Simulation summary

Compound & Symmetry & Functional & Electron λ$_{mfp}$(300 K) [nm] \\
\hline
InZr3N2 & P63/mmc & phonons alone in PBEsol, at 300 K & 3.2 \\